DFT results

NaBaRhH4 in P4/nmm, #129 by r2SCAN => magnetization M 0.0 μB per atom
Zr2ReRh in Fm-3m, #225 by r2SCAN => magnetization M 0.0 μB per atom
RaNbO3F in Cmc2_1, #36 by r2SCAN => magnetization M 0.0 μB per atom
TlScO2 in P6_3/mmc, #194 by r2SCAN => magnetization M 0.0 μB per atom